r2SCAN+rVV10 predicts that the reaction O-SiHCl2* + H2O + H2O → O-SiHCl(OH)* + HCl + H2O (co-reactant's ligand exchange; following O-H* + SiHCl3 → O-SiHCl2* + HCl; the grafted Si is bonded to one O of the surface) on hydroxylated α-cristobalite SiO₂(101) with 4.9 single silanols per nm² (surface cell area 1.63 nm²) (remark: this method missed its lab check on barriers; a higher saddle may lie on the way) has an activation barrier (from the adsorbed state) of 0.61 eV, a transition-state energy (relative to the separated reactants) of -0.75 eV, a reverse barrier (from the adsorbed products) of 0.48 eV and an overall barrier (largest rise from any state to a later one, desorption included) of 1.00 eV. optB88-vdW//rev-vdW-DF2 gives CH₃C(O)₂CC(CH₂)O on Mo(111) (remark: the same calculation in rev-vdW-DF2 missed its lab check) a formation energy (against CH4(g), H2O(g) and H2(g)) of 2.23 eV.